LDA run on SnSe₂O₆ in No. 14 finished: volume = 14.1 Å3/atom
rVV10 run on V₂Sn in No. 139, at 9 GPa finished: volume = 15.4 Å3/atom
TM run on FeCo₂PtN in No. 123 finished: volume = 10.9 Å3/atom
BEEF-vdW run on CsNa₂CuS₂ in No. 139 finished: volume = 29.0 Å3/atom